Within r²SCAN, MnCu5 in Cmmm is found to have a ħω_p of 7.16 eV, a root mean square (RMS) electron velocity on the Fermi surface of 8.35 ×10⁵ m/s, a λ × ρ_0 of 8.72 ×10⁻¹⁶ Ω m², a min. plasma freq. of 6.94 eV, an ω_p,max of 7.37 eV and a ρλ product along the best axis of 8.25 ×10⁻¹⁶ Ω m².
Within r²SCAN, Sr2MnZrS5 in Cmc21 is found to have an electric field gradient V_zz at Mn of 5.75 ×10²¹ V/m², a (V_xx − V_yy)/V_zz at the Mn site of 0.57, an absolute value of eQV_zz/h at the manganese nucleus of 45.9 MHz, a highest Mn NQR frequency of 13.0 MHz, an electric field gradient V_zz at Zr of -6.86 ×10²¹ V/m² and a (V_xx − V_yy)/V_zz at the Zr site of 0.45.
Within r2SCAN+rVV10, Sn2TeSe2 in Immm is found to have a cell volume per atom of 29 Å³/atom.
Within r2SCAN+rVV10, C14H32CaN10O16 in P-1 is found to have an average Bader charge of Ca of 1.68 e, an average Bader charge of C of 1.04 e, an average Bader charge of O of -1.20 e, an average Bader charge of N of -1.12 e and an average Bader charge of H of 0.44 e.
Na2TeO3 in P21/c was studied in r²SCAN, where its m_h at 4° to [100] equals 0.96 m_0, its hole effective mass along the b axis equals 1.4 m_0 and its valence-band hole effective mass at an angle of 4° to the reciprocal axis c* equals 1.5 m_0.
La4YSb5 in I4/m was studied in r2SCAN+rVV10, where its bulk modulus K equals 59 GPa.
Cs2KMnF6 in I4/mmm was studied in r2SCAN+U shifted to the HSE06 gap, where its refractive index perpendicular to the c axis at 589 nm equals 1.54 and its refractive index at 589 nm for light polarized along c equals 1.49.
YAg2AsSe4 in P2/m was studied in r²SCAN, where its 11 component of the elastic stiffness tensor in Voigt notation equals 78.2 GPa, its 12 component of the elastic stiffness tensor in Voigt notation equals 45.9 GPa, its 13 component of the elastic stiffness tensor in Voigt notation equals 54.5 GPa, its 22 component of the elastic stiffness tensor in Voigt notation equals 117 GPa, its 23 component of the elastic stiffness tensor in Voigt notation equals 50.8 GPa and its 33 component of the elastic stiffness tensor in Voigt notation equals 103 GPa.
ZrCu3Ga in P21/m was studied in r²SCAN, where its real part of the relative permittivity at 633 nm equals -3.9 and its imaginary part of the dielectric constant at a wavelength of 633 nm equals 19.
Within r²SCAN, MgAgSn2 in P4/mmm is found to have a ΔH_f of 0.0 eV per atom.
Ag3NiSb3S8 in R-3m was studied in r²SCAN, where its computed energy gap equals 0.0 eV.
Within r²SCAN, RbNaLi6Si2O8 in C2/m is found to have a modulus of elasticity in shear of 42.9 GPa, an elastic modulus (E) of 107 GPa, a Poisson's ratio ν of 0.25, a crystal density of 2.90 g/cc, an inverse volume compressibility of 70.9 GPa and a universal anisotropy index A^U of 0.16.